Calculated properties

Task: estimate the r²SCAN result for rhombohedral VMn$_{5}$Si$_{2}$ (space group R$\bar{3}$m).
Answer: Fermi-level DOS projected onto V 3d orbitals (per eV per V atom) 0.044, Fermi-level DOS projected onto Mn 3d orbitals (per eV per Mn atom) 0.62 and Fermi-level DOS projected onto Si 3p orbitals (per eV per Si atom) 0.026

Task: estimate the r²SCAN result for trigonal Y$_{3}$Cu$_{2}$Ga (space group P$\bar{3}$m1).
Answer: interband contribution to ε$_{2}$ at 0.5 eV 82, interband contribution to ε$_{2}$ at 0.75 eV 38, interband contribution to ε$_{2}$ at 1 eV 20, interband contribution to ε$_{2}$ at 1.25 eV 16, interband contribution to ε$_{2}$ at 1.5 eV 15 and interband contribution to ε$_{2}$ at 2 eV 13

Task: estimate the r2SCAN+rVV10 result for C16H18Br2N2Zn (space group P21/m).
Answer: modulus of the bromine nuclear quadrupole coupling e²Qq/h 185 MHz and highest Br NQR frequency 92.5 MHz

Task: estimate the r²SCAN result for rhombohedral La$_{3}$Ni$_{7}$Ga$_{2}$ (space group R$\bar{3}$m).
Answer: Fermi-level DOS projected onto La 5d orbitals (per eV per La atom) 0.44, Fermi-level DOS projected onto La 4f orbitals (per eV per La atom) 0.059, Fermi-level DOS projected onto Ni 3d orbitals (per eV per Ni atom) 0.38, Fermi-level DOS projected onto Ga 4s orbitals (per eV per Ga atom) 0.014 and Fermi-level DOS projected onto Ga 4p orbitals (per eV per Ga atom) 0.29

Q: What does r2SCAN shifted to the HSE06 gap give for wurtzite lanthanum nitride (space group P6$_{3}$mc)?
A: The refractive index extrapolated to infinite wavelength is 2.48, the high-frequency dielectric constant is 6.15, the refractive index n (λ = 589 nm) is 2.65, the static electronic birefringence is 0.068, the birefringence at 589 nm is 0.091 and the photon energy hν at the 1 per micron onset of direct absorption is 2.65 eV.

Task: estimate the r2SCAN+U result for K2U(BO3)2 (space group R-3m).
Answer: volume magnetization μ$_{0M}$ 0.15 T

Q: What does r²SCAN give for monoclinic NbNi$_{4}$P$_{16}$ (space group C2/c)?
A: The mean atomic volume is 15 Å3/atom.

Q: What does r²SCAN give for tetragonal Zr$_{4}$MoPd$_{3}$ (space group P4/mmm)?
A: The spectral width of the indefinite-permittivity range is 0.00 eV and the interband ε$_{2}$ averaged over 800–2500 nm is 42.

Q: What does r²SCAN give for orthorhombic Ag$_{3}$CrS$_{4}$ (space group Pmn2$_{1}$)?
A: The D(E$_{F}$) is 0.45 per eV per atom.

Task: estimate the r2SCAN+rVV10 result for triclinic C$_{14}$H$_{24}$CuN$_{2}$O$_{10}$S$_{4}$ (space group P$\bar{1}$).
Answer: ΔE$_{f}$ -0.4 eV per atom

Q: What does r²SCAN give for monoclinic Li$_{3}$CeNp$_{2}$S$_{6}$ (space group C2/m)?
A: The volume magnetization μ$_{0M}$ is 0.40 T.

Q: What does r²SCAN give for Pd15CuZn4 (space group P4/mmm)?
A: The plasma frequency ω$_{p}$ is 5.32 eV, the square root of the mean-square Fermi velocity is 3.83 ×10⁵ m/s, the ρλ is 8.08 ×10⁻¹⁶ Ω m², the minimum plasma frequency is 5.14 eV, the maximum plasma frequency is 5.41 eV and the ρ × λ (best axis) is 7.94 ×10⁻¹⁶ Ω m².